Calculated properties

Compound, Space group, Case, Method, Remark, net spin moment [μ_B/atom]
CoFeNi₅Pd₄, Cm, under biaxial strain of -3% in the (001) plane, DFT-PBEsol, -, 0.8
CaMnSb2, P4/nmm, +3% biaxial strain in the (001) plane, DFT-r2SCAN, -, 0.0
BaCu₂EuF₂Se₂, P4mm, under biaxial strain of +1% in the (001) plane, DFT-HSE06, -, 0.9
As₂CuTb, P4/nmm, "+1.5% (001) biaxial strain, out-of-plane dimension fixed", DFT-PBEsol, -, 1.5
Au₂CoInPd, P3m1, under uniaxial strain of +2% in the [0001] direction, DFT-HSE06, -, 0.0
Fe7Pt, Pmmm, -, DFT-r2SCAN, -, 2.5
Cl₆Cs₂LiMn, Fm3̄m, -, DFT-PBEsol, -, 0.4
alpha-oxygen, C2/m, C2/m symmetry prior to optimization, DFT (LDA), -, 1.0
vanadium dioxide (VO₂), Pbcn, -, DFT-PBEsol, -, 0.3
CuF₆Li₃, R3, using the Li₃AgF₆ cell parameters, DFT-PBEsol, "doubtful: the cells may be in different spin or electronic states, so their differences needn't come from the stated change", 0.2
Co₂In, P6₃/mmc, -, DFT-PBEsol, -, 0.7
Cs5CoSeO2, P4/mmm, -, MS1, -, 0.2